First-principles data

PBEsol ΔSCF on r2SCAN+rVV10 geometries gives an S atom (in F4S, which has no bond to the surface; bonded to 4 F) of reacted SF6 (split into F4S (with no bond to the surface) and 2 × F (on Si)) on Si₀.₅Ge₀.₅(100) with Si–OH and Ge–H on every dimer, alternating sides along the dimer row (coverage 0.82 per nm²) (remark: its lab check passed, but had no case like this; one random arrangement of the alloy; other products may be lower; less sure, as electrons probably drifted into a level that the hole pulls down; a charge-transfer final state, so the main line may lie higher) a S 2p3/2 BE (vs. E_vac of the adsorbate-free surface, one-point calibration to experiment) of 173.25 eV.

HSE06 ΔSCF on r2SCAN+rVV10 geometries predicts that an S atom (in SH; bonded to H, and to Ga of the surface; accepting an H bond from O) of the adsorbed product of the step OH* + H2S → SH* + H2O on hydroxylated (010) face of beta-Ga₂O₃ bearing 5.8 terminal and 5.8 bridging OH groups per square nanometer (coverage 0.73 per nm²) (remark: its lab check passed, but had no case like this; the product may have lower forms) has a S 2p3/2 BE (vs. E_vac of the adsorbate-free surface, one-point calibration to experiment) of 167.30 eV.